Computed values

PBEsol predicts that substitutional S in diamond (carbon) (charge +1, 1 unpaired electron) (remark: from a small supercell, whose images affect the defect strongly) has a d_S–C (3 nearest C) of 1.68 angstrom and a 4th shortest S–C interatomic distance of 1.81 angstrom.